BaMnSi (P4/nmm)
functional: DFT (r2SCAN)
magnetic moment enhancement for a volume increase of 1%: 0.13 %

Sm₂Rh₁₅ (R-3m)
functional: DFT-PBE
formation enthalpy: -0.20 eV atom⁻¹

BaAgBi (P6₃/mmc)
functional: hybrid DFT (HSE06)
computed bandgap: 0.00 eV

Gd₂Cu₄Ga₅P₉ (R3m)
functional: DFT (r2SCAN)
average volume per atom: 18.8 Å3/atom

Rb₂Mn₃Te₄ (Ibam)
functional: DFT-PBE
total magnetic moment per atom: 0.00 μ_B/atom

GdTh₂O₅F (P-3m1)
functional: DFT (r2SCAN)
computed bandgap: 4.58 eV

Pb₂Fe₅O₉ (C2/m)
functional: r²SCAN+U
computed bandgap: 0.87 eV

Cs₂Pb₃S₄ (Ibam)
functional: r²SCAN+rVV10
computed bandgap: 1.22 eV